Simulation summary

trivalent silicon center bonded to one Si and two O atoms near the interface in SiO2-covered Si0.75Ge0.25(110) strained to match Si, 1.4 Å into the amorphous SiO2 from interface 1, total charge 0, reaction: Si-F + H2O → Si-OH + HF
functional: r2SCAN+rVV10 + transition-state theory with a kT/h prefactor
remark: one path at one site in one model; an end point may not be fully relaxed; more than one step, with one saddle converged; not checked against measurements
log10 of the ZPE-corrected reverse rate constant in s⁻¹ at 125 °C: 2.0
log10 of the ZPE-corrected reverse rate constant in s⁻¹ at 400 °C: 6.7